Calculated properties

compound	space group	system	functional	remark	result
In3GaAl3P7	Cm	neutral P vacancy (site 1 of 7), 42-atom cell	r²SCAN	doubtful	total magnetization of the cell 1 Bohr magnetons
tetragonal Zr₃Te	P4/mmm	(110) face, film 5.2 angstroms in thickness	r²SCAN	-	DOS near E_F (about ±0.2 eV) 1.345 states/eV per atom
monoclinic Au₇Sb₃	C2/m	-	PET-OMAD-S (machine-learned potential)	-	VRH shear modulus G 14.88 GPa; E_VRH 42.82 GPa; polycrystalline Poisson's ratio ν (Hill average) 0.439
monoclinic GaAlSSe₂	Cc	(010) face, film 11.5 angstroms in thickness	HSE12s+SOC	-	calculated E_g 3.0 eV